Calculated properties

TiAgIn [P63/mmc], (11-20) surface, 9.3 Å film by r²SCAN => DOS near EF (about ±0.2 eV) 0.976 states/eV per atom
Mg4La3 [I4/mmm], (101) face, slab thickness = 10.3 Å by GGA-PBEsol => DOS near EF (about ±0.2 eV) 1.085 states/eV per atom